With r2SCAN+rVV10, we obtain for HfCl4 adsorbed on a full inhibitor layer of bis(dimethylamino)dimethylsilane (bound by SiMe2(NMe2)2 + H* → SiC4H12N* + C2H7N; 2.0 per nm²), less one molecule per cell, on β-Si<sub>3</sub>N<sub>4</sub>(0001) with mixed OH/NH termination (6.0 and 6.0 groups per nm², respectively) (1.50 nm² of surface per supercell) (remark: not checked against measurements; includes a rearrangement of the surface; the slab has a lower form) a molecular adsorption energy (negative if bound) of -1.65 eV.

With HSE06-D3(BJ)//r2SCAN+rVV10, we obtain for MoO2Cl2 adsorbed on a full inhibitor layer of bis(dimethylamino)dimethylsilane (bound by SiMe2(NMe2)2 + H* → SiC4H12N* + C2H7N; 0.7 per nm²) on amorphous SiO<sub>2</sub> with a methylated surface, used as a model of SiOCH, having 2.8 Si-CH<sub>3</sub> and 1.4 OH per square nanometer (1.45 nm² of surface per supercell) (remark: not checked against measurements; one patch of a glass that a learned potential made; the slab may have a lower form) a molecular adsorption energy (negative if bound) of -0.68 eV.

Calculations on RuO4 adsorbed on a full inhibitor layer of benzenethiol (bound by PhSH → C6H5S* + ½ H2; 5.4 per nm²), less one molecule per cell, on clean Cu(111) surface (1.48 nm² of surface per supercell) with rev-vdW-DF2//r2SCAN+rVV10 (remark: not checked against measurements; it binds more strongly between the inhibitors; the adsorbed precursor is ionized, so this holds only at about one per cell) yield a molecular adsorption energy (negative if bound) of -0.70 eV.

Calculations on MoF6 adsorbed on a full inhibitor layer of acetic acid (bound by AcOH → C2H3O2* + ½ H2; 7.4 per nm²), less one molecule per cell, on bare W(110) (1.48 nm² cell) with optB88-vdW//r2SCAN+rVV10 (remark: not checked against measurements; the adsorbed precursor is ionized, so this holds only at about one per cell) yield a molecular adsorption energy (negative if bound) of -1.81 eV.